First-principles data

formula  space group  functional  energy of formation [eV/atom]  lab value
AgCNS  Pnnm  PBEsol  0.3  AgCNS (C2/c): formation enthalpy = 21.9 kcal/mol (calorimetry)